Calculated properties

## CuAg2Al6 in Immm
r²SCAN results
mean interband ε2 from 800 to 2500 nm: 15